Within DFT (PBEsol), Cd2ScAsO6 [#123] is found to have a density of 6.288 g/cc, an average nearest-neighbour interatomic distance of 2.021 Å, a lattice parameter along the a axis of 3.923 Å, a length of lattice vector c of 7.563 Å and a mean As-site bond distance (CN = 6) of 1.885 Å.
Co2Pt4Ge3 [#38] (-0.5% biaxial strain in the (001) plane) was studied in DFT (PBE), where its maximum first-shell bond length around germanium equals 2.847 Å and its strain component in the direction normal to (001) equals 0.737 %.